Electrons in the conduction band of tetragonal HfLa2N2S2 (I4/mmm) was studied in r2SCAN + SOC (remark: The undoped crystal's own electrons and holes change the coefficient by 10 μV/K or more up to 10¹⁸ per cm³ at 900 K, and the second set's often at heavier doping and lower temperature too. Those values hang on the gap, and on giving electrons and holes the same relaxation time. r2SCAN usually makes a gap too narrow. HSE06 gives these bands a gap of 1.62 eV), where its Seebeck coefficient at 600 K (doping 1e+18 per cm³) equals -566 μV/K, its Seebeck coefficient at 600 K (doping 1e+19 per cm³) equals -370 μV/K, its Seebeck coefficient at 600 K (doping 1e+20 per cm³) equals -188 μV/K and its Seebeck coefficient at 600 K (doping 1e+21 per cm³) equals -80 μV/K.